DD-PBE0 on HSE06 geometries predicts that V_{Zn}–V_{O} in wurtzite zinc monoxide (charge +2, spin 1, about Cs symmetry, nucleus: Zn with 4 O at 1.93 to 2.00 Å, 2.0 Å from the atom with the most spin, mean of 2 alike) (remark: the isotropic part lacks core polarization) has an a_iso(⁶⁷Zn) of -9.83 MHz and a ⁶⁷Zn anisotropic hyperfine constant b (A∥ = a + 2b) of -0.98 MHz.